DFT results

1. ordered Mg0.75Zn0.25Te (P-43m), -2% (111) biaxial strain: TPSS directional harmonic mean hole mass ⟨1/mh*⟩⁻¹ 0.370 m0, energy relative to the unstrained structure 6.801 meV/atom, average of the two in-plane principal stresses (tension taken as positive) -1.413 GPa
2. alpha-tellurium dioxide (P41212), -3.6% axial strain along [110] at fixed cross-section: DFT-r2SCAN directional harmonic mean hole mass ⟨1/mh*⟩⁻¹ 1.777 m0, energy relative to the unstrained structure 8.540 meV/atom, axial stress under uniaxial loading (tensile positive) -5.062 GPa
3. In4BSc3N8 (P3m1): DFT-r2SCAN directional harmonic mean hole mass ⟨1/mh*⟩⁻¹ 0.523 m0
4. InLu3N4 (C2/c): r²SCAN+rVV10 directional harmonic mean hole mass ⟨1/mh*⟩⁻¹ 0.488 m0
5. Li2PBiO6 (R3): r²SCAN+rVV10 (remark: doubtful) directional harmonic mean hole mass ⟨1/mh*⟩⁻¹ 2.982 m0
6. Mo4SeTe7 (Pm), -2.4% biaxial strain in the (001) plane: rev-vdW-DF2 (remark: doubtful) directional harmonic mean hole mass ⟨1/mh*⟩⁻¹ 0.778 m0, energy relative to the unstrained structure 14.90 meV/atom
7. BiCaNa3Se4 (P-43m): DFT-PBEsol (remark: doubtful) directional harmonic mean hole mass ⟨1/mh*⟩⁻¹ 1.232 m0
8. Al3As2P (P3m1): DFT-PBE directional harmonic mean hole mass ⟨1/mh*⟩⁻¹ 0.276 m0
9. CdSnO3 (C2/m), +2% biaxial strain in the (010) plane: DFT (LDA) (remark: doubtful) directional harmonic mean hole mass ⟨1/mh*⟩⁻¹ 2.801 m0
10. HfGeSi2O8 (C2): DFT-PBEsol (remark: doubtful) directional harmonic mean hole mass ⟨1/mh*⟩⁻¹ 2.886 m0
11. TiMoHfO6 (P3m1): DFT-PBEsol (remark: doubtful: the gap is so narrow that the bands may be inverted) directional harmonic mean hole mass ⟨1/mh*⟩⁻¹ 1.536 m0
12. ordered Na2AuSb0.5As0.5 (Amm2), +0.75% (100) biaxial strain: DFT-PBEsol directional harmonic mean hole mass ⟨1/mh*⟩⁻¹ 0.287 m0
13. AlMgNaSe3 (C2/c): DFT-PBEsol (remark: doubtful) directional harmonic mean hole mass ⟨1/mh*⟩⁻¹ 0.644 m0
14. W3MoS2Se6 (P3m1), +0.8% biaxial strain in the (0001) plane: GLLB-SC directional harmonic mean hole mass ⟨1/mh*⟩⁻¹ 1.128 m0
15. ordered AlP0.375As0.625 (R3m): DFT-PBEsol directional harmonic mean hole mass ⟨1/mh*⟩⁻¹ 0.346 m0
16. ordered ZnSn0.5Ge0.5O3 (R3): mBJ directional harmonic mean hole mass ⟨1/mh*⟩⁻¹ 2.778 m0
17. defect chalcopyrite CdGa2Se4 (I-4): DFT-r2SCAN directional harmonic mean hole mass ⟨1/mh*⟩⁻¹ 0.367 m0
18. Li2LuCl5 (I4/m), -0.75% uniaxial strain along [110]: WC (remark: doubtful) directional harmonic mean hole mass ⟨1/mh*⟩⁻¹ 1.264 m0
19. Sn5MgO6 (Cm): r²SCAN+D3(BJ) directional harmonic mean hole mass ⟨1/mh*⟩⁻¹ 0.783 m0
20. spinel magnesium orthosilicate, uniaxially strained by -2.4% along [110]: DFT (LDA) directional harmonic mean hole mass ⟨1/mh*⟩⁻¹ 1.868 m0, energy relative to the unstrained structure 5.369 meV/atom, axial stress under uniaxial loading (tensile positive) -7.917 GPa
21. alpha-silicon nitride, +0.5% (11-20) biaxial strain: DFT-PBEsol (remark: doubtful) directional harmonic mean hole mass ⟨1/mh*⟩⁻¹ 1.389 m0
22. SnSi2O6 (C222): DFT-PBE (remark: doubtful) directional harmonic mean hole mass ⟨1/mh*⟩⁻¹ 1.989 m0
23. ordered MgSe0.25Te0.75 (P-4m2): WC directional harmonic mean hole mass ⟨1/mh*⟩⁻¹ 0.444 m0
24. ordered In0.25Ga0.75P (Cm), +1.2% (100) biaxial strain: DFT-PBEsol directional harmonic mean hole mass ⟨1/mh*⟩⁻¹ 0.188 m0, energy relative to the unstrained structure 3.080 meV/atom, average of the two in-plane principal stresses (tension taken as positive) 2.020 GPa
25. ordered Hf0.5Zr0.5SiS4 (I-4m2): DFT-r2SCAN directional harmonic mean hole mass ⟨1/mh*⟩⁻¹ 0.983 m0
26. YLaNa2O4 (C2/m), uniaxially strained by -3% along [100]: DFT-PBEsol directional harmonic mean hole mass ⟨1/mh*⟩⁻¹ 1.422 m0, energy relative to the unstrained structure 3.777 meV/atom, axial stress under uniaxial loading (tensile positive) -2.712 GPa
27. ordered In0.5Al1.5O3 (Cm): mBJ directional harmonic mean hole mass ⟨1/mh*⟩⁻¹ 3.422 m0
28. vacancy-ordered double perovskite rubidium hexachlorostannate (Fm-3m), +3% axial strain along [110] at fixed cross-section: AM05 (remark: doubtful) directional harmonic mean hole mass ⟨1/mh*⟩⁻¹ 1.747 m0
29. BeCd2HgSe4 (Pm): revPBE (remark: doubtful) directional harmonic mean hole mass ⟨1/mh*⟩⁻¹ 0.187 m0
30. AlInMgO4 (R3m), under 3 GPa: RPBE directional harmonic mean hole mass ⟨1/mh*⟩⁻¹ 2.563 m0
31. ordered W0.5Mo0.5Te2, 2D slab, uniaxially strained by +6% along a shortest lattice vector: vdW-DF-cx directional harmonic mean hole mass ⟨1/mh*⟩⁻¹ 0.491 m0
32. ordered ZnS0.8Se0.2 (R3m), uniaxially strained by -0.75% along [11-20]: PBE+D3(BJ) directional harmonic mean hole mass ⟨1/mh*⟩⁻¹ 0.413 m0